Within PET-OMat-S (machine-learned potential), ordered Sn0.4Ge0.6 (#160) is found to have an isotropic shear modulus μ (Hill approximation) of 28.72 GPa, a VRH Young's modulus of 71.51 GPa, an elastic stiffness coefficient c11 of 89.85 GPa, an elastic stiffness coefficient c12 of 28.47 GPa, an elastic stiffness coefficient c13 of 21.84 GPa and an elastic stiffness coefficient c33 of 96.45 GPa.